LDA predicts that a 2D form of MoWO<sub>6</sub> (Pmn2<sub>1</sub>) (1 layer) (remark: doubtful) has an EA of 7.82 eV.
PET-OMat-S (machine-learned potential) gives Sr<sub>3</sub>As<sub>4</sub>(010) surface (Fdd2) (4.4 Å film) a surface formation energy of 0.45 J/m2.
r2SCAN predicts that the (110) surface of 3C-SiC (F-43m) (10.8 Å film, hydrogen-capped) has an ionization potential of 5.30 eV.
r2SCAN gives Ni<sub>4</sub>Co(001) surface (C2/m) (5.2 Å film) (remark: doubtful: it includes the strain energy of another functional's geometry) a surface formation energy of 2.57 J/m2.
PBEsol predicts that InAlAsP (Pmm2) has a unit cell dimension a of 4.067 Å, a lattice parameter b of 4.092 Å and a cell length c of 5.766 Å.
PBEsol gives a sheet of Sn5S7Se3 (remark: doubtful) an EA of 5.25 eV.
SevenNet-0+D3(BJ) (machine-learned potential) gives ZnCdTe<sub>2</sub>(11-20) surface (P3m1) (6.6 Å film) a surface formation energy of 0.34 J/m2.
MACE-MPA-0 (machine-learned potential) predicts that a neutral lithium antisite on the tantalum site (Li<sub>Ta</sub>) in LiNbO3-type TaLiO<sub>3</sub> (40-atom cell, from the pure elements) has a formation enthalpy of 12.59 eV.